Calculated properties

crystal & symmetry & case & functional & result \\
\hline
WRuCoNi & Pmmm & +3% biaxial strain in the (001) plane, other dimensions held & WC & density of states within about 0.2 eV of the Fermi level 0.775 states/eV per atom; mean Fermi velocity 2.622 10⁵ m/s; spin polarisation near the Fermi level -31.18 %; largest spin moment on one atom 0.674 μB \\
CsNa$_2$BiBr$_6$ & R3 & +2.4% biaxial strain in the (0001) plane & HSE06+BSE & binding energy of the lowest direct exciton 1.285 eV; energy of the lowest bright exciton 3.392 eV; refractive index at 589 nm with excitons 2.131 \\